Calculated properties

Within r²SCAN+rVV10 with HSE06 band edges, a Pd(111) coating on Li$_3$PO$_4$(010) (lithiophosphate structure) is found to have an electron barrier of 4.86 eV.